DFT results

| Compound | System | Theory | Remark | Result |
|---|---|---|---|---|
| hydroxylated wurtzite ZnO(10-10), with 3.0 terminal OH, 3.0 bridging OH and 3.0 H2O per nm² | Zr atom (in Cl3Zr; bonded to 3 Cl, and to 3 O of the surface) of the adsorbed product of the step O-H* + ZrCl4 → O-ZrCl3* + HCl, coverage 0.75 per nm² | PBEsol ΔSCF on r²SCAN+rVV10 geometries | not checked against measurements; the product may have lower forms; less sure, as electrons probably drifted into a level that the hole pulls down; less sure for a transition metal in a compound | core-level Zr 3d5/2 binding-energy shift (relative to Zr bonded to 4 Cl in gaseous ZrCl4) -2.56 eV |
| α-Al2O3(0001) with mixed termination after chlorination, 5.1 terminal Cl and 5.1 bridging OH per square nanometre | Zr atom (in C6H18N3Zr; bonded to 3 N, and to O and Cl of the surface) of the adsorbed product of the step O-H* + Zr(NMe2)4 → O-Zr(NMe2)3* + HNMe2, coverage 0.73 × 10¹⁴ cm⁻² | PBEsol ΔSCF on r²SCAN+rVV10 geometries | not checked against measurements; the product may have lower forms; less sure for a transition metal in a compound | core-level Zr 3d5/2 binding-energy shift (relative to Zr bonded to 4 N in gaseous Zr(NMe2)4) 3.19 eV |
| low-cristobalite SiO2 (101) facet terminated by single silanols at 4.9/nm² | Zr atom (bonded to 4 O, and to O of the surface) of intact adsorbed Zr(OiPr)4, coverage 0.61 × 10¹⁴ cm⁻² | HSE06 ΔSCF on r²SCAN+rVV10 geometries | not checked against measurements; at best metastable, as a reacted form is lower; less sure for a transition metal in a compound | core-level Zr 3d5/2 binding-energy shift (relative to Zr bonded to 4 O in gaseous Zr(OiPr)4) 0.00 eV |
| bare monoclinic ZrO2(001) | surface Zr atom (bonded to 6 O; 0.9 Å below the adsorbate-free surface's top heavy atom) beside reacted EtOH (split into C2H5O (on Zr) and H (on O)), coverage 0.93 per nm² | HSE06 ΔSCF on r²SCAN+rVV10 geometries | its lab check passed, but had no case like this; the surface is metastable, as it has a lower form; other products may be lower; less sure for a transition metal in a compound | core-level Zr 3d5/2 binding-energy shift (relative to the substrate's own line) 0.11 eV |